Computed values

formula  case  functional  remark  relaxation volume for q = +2, EF at the VBM [Å³]  relaxation volume in charge state +2 with the Fermi level at the conduction band minimum [Å³]  dE_f/dε_∥ ((001) biaxial strain, tension positive, charge state +2, EF = E_VBM) [meV/%]  formation energy change per unit tensile strain under [100] uniaxial stress, q = +2, EF at the valence band maximum [meV/%]
AlN  pair made of a substitutional S impurity at the N site and a substitutional O impurity at the N site (S_N–O_N), most stable configuration of each charge state  HSE06 hybrid DFT  the pair may not be bound; not checked against measurements  11.5  25.5  -60  -21